{"formula": "LiNbO3-type MgSnO3", "xc": "rSCAN", "volume [Å³/atom]": 11}
{"formula": "Rh2Bi2SeS", "sg": "P21", "xc": "r²SCAN", "volume [Å³/atom]": 20}
{"formula": "barium tin fluoride (BaSnF6)", "sg": "Fm-3m", "case": "under biaxial strain of +1.6% in the (001) plane", "xc": "GGA-PBEsol", "volume [Å³/atom]": 24}
{"formula": "Sc3Pt2Zn", "sg": "P4/mmm", "xc": "vdW-DF-C09", "volume [Å³/atom]": 17}
{"formula": "ZnCdSSe", "sg": "Cm", "case": "at 0.5 GPa", "xc": "r²SCAN", "volume [Å³/atom]": 24}
{"formula": "AgCuGa2Te3S", "sg": "Cm", "case": "under biaxial strain of +1.5% in the (001) plane", "xc": "r²SCAN", "volume [Å³/atom]": 27}
{"formula": "Cd6S3Se2Te", "sg": "P3m1", "xc": "HSE", "volume [Å³/atom]": 28}
{"formula": "B4PAsSb2", "sg": "Pmm2", "case": "at 12 GPa", "xc": "PET-OMat-S (machine-learned potential)", "volume [Å³/atom]": 14}